Compound	Space group	Functional	Remark	Result
purple plague (111)–1L zirconium trisulfide interface	-	r²SCAN+rVV10	the sheet didn't stay whole	work of adhesion W_adh for rigid separation 2.15 J m-2; vertical separation d_z at the interface 2.15 angstrom; contact work function 4.40 eV; ΔE_vac on adding the sheet 0.610 eV
LaIn0.5Al0.5O3/sodium tantalate interface, (001) orientation, at the in-plane lattice constant of NaTaO3	-	a dielectric-dependent hybrid+SOC	this method failed a lab check: barrier for electrons	CBO (NaTaO3 relative to LaIn0.5Al0.5O3) -2.32 eV
film of SnF3(100) on lead selenide (100)	-	r²SCAN+rVV10	-	work of separation per unit area 0.248 J m-2; minimum distance across the interface d_min 2.66 angstrom; interface dipole (ID) 0.128 eV
lead telluride (100)/sodium fluoride (100) junction	-	r²SCAN+rVV10 with HSE06 band edges	-	VBO (PbTe relative to NaF) 4.55 eV; CBO (PbTe relative to NaF) -3.90 eV
Ag3O	P-31m, #162	r²SCAN	-	enthalpy of formation -0.13 eV/atom
Al0.375Ga0.625As0.5625Sb0.4375/Al0.625In0.375As interface, (001) orientation, at the in-plane lattice constant of Al0.625In0.375As	-	HSE06+SOC	-	CBO (Al0.625In0.375As relative to Al0.375Ga0.625As0.5625Sb0.4375) -0.129 eV; VBO (Al0.375Ga0.625As0.5625Sb0.4375 relative to Al0.625In0.375As) 0.580 eV; calculated band gap E_g of Al0.375Ga0.625As0.5625Sb0.4375 1.28 eV; calculated band gap E_g of Al0.625In0.375As 1.73 eV
film of InPS4(100) on ditellurium pentoxide (001)	-	r²SCAN+rVV10	-	work of separation per unit area 0.694 J m-2; minimum distance across the interface d_min 2.04 angstrom; interface dipole (ID) 0.632 eV
film of cesium sulfide (101) on bismuth selenide (0001)	-	r²SCAN+rVV10	-	work of separation per unit area 0.249 J m-2; minimum distance across the interface d_min 3.38 angstrom; interface dipole (ID) -2.19 eV